Calculated properties

formula & symmetry & theory & result \\
\hline
VTi$_4$ZrN$_6$ & P3m1 & DFT (PBEsol) & stiffness matrix element C33 507.8 GPa; stiffness matrix element C44 223.1 GPa; isotropic Poisson ratio (VRH) 0.240; longitudinal wave velocity of the polycrystalline aggregate 9.508 km s⁻¹; transverse elastic wave velocity in the polycrystal 5.558 km s⁻¹; Debye temperature from elastic constants 864.9 K \\
BiCs$_2$OF$_5$ & I4mm & DFT (PBEsol) & stiffness matrix element C33 15.60 GPa; stiffness matrix element C44 4.44 GPa; isotropic Poisson ratio (VRH) 0.324; longitudinal wave velocity of the polycrystalline aggregate 1.912 km s⁻¹; transverse elastic wave velocity in the polycrystal 0.976 km s⁻¹; Debye temperature from elastic constants 115.3 K \\
Sb2S2Te & R-3m & rev-vdW-DF2 & stiffness matrix element C33 38.65 GPa; stiffness matrix element C44 27.20 GPa; isotropic Poisson ratio (VRH) 0.243 \\
K5CuO2Te & P4/mmm & DFT (PBEsol) & stiffness matrix element C33 51.16 GPa; stiffness matrix element C44 7.69 GPa; isotropic Poisson ratio (VRH) 0.301; longitudinal wave velocity of the polycrystalline aggregate 3.812 km s⁻¹; transverse elastic wave velocity in the polycrystal 2.033 km s⁻¹ \\